formula, case, functional, remark, mean Born effective charge of H along a [e], mean Born effective charge of H along b [e], mean Born effective charge of H along c [e]
8-formula-unit perovskite BaTiO3 cell containing 1 Ga in place of Ti and 1 H on interstitial sites, "lowest arrangement found, stress-free, space group P1, pseudocubic axes a ≤ b ≤ c", PBEsol on r2SCAN+rVV10 geometries, not checked against measurements, 0.50, 0.48, 0.71